* TiFe<sub>2</sub>Co<sub>2</sub>Au (#44): DFT (r2SCAN) (remark: doubtful) softest optical mode frequency at q = 0 (negative if unstable) 117.5 cm-1
* argutite (germanium dioxide), +3% shear strain between [001] and [110]: SevenNet-l3i5+D3(BJ) (machine-learned potential) softest optical mode frequency at q = 0 (negative if unstable) 146.3 cm-1
* MnPt<sub>7</sub> (#225): DFT (r2SCAN) (remark: not the ground state) softest optical mode frequency at q = 0 (negative if unstable) 84.58 cm-1
* AuAsTe<sub>4</sub> (#12), at 4.5 GPa: PET-OMat-S (machine-learned potential) softest optical mode frequency at q = 0 (negative if unstable) 45.11 cm-1
* Li<sub>2</sub>InAlS<sub>2</sub>Se<sub>2</sub> (#1): HISS softest optical mode frequency at q = 0 (negative if unstable) 87.70 cm-1
* Pb<sub>2</sub>BiSbSe<sub>5</sub> (#8), on the lattice of Sn2BiSbSe5: DFT (r2SCAN) softest optical mode frequency at q = 0 (negative if unstable) -66.60 cm-1
* Al<sub>4</sub>RhNi (#97): hybrid DFT (HSE06) softest optical mode frequency at q = 0 (negative if unstable) 128.1 cm-1
* Pd<sub>3</sub>In (#221), +0.75% biaxial strain in the (111) plane: DFT-PBEsol softest optical mode frequency at q = 0 (negative if unstable) 122.0 cm-1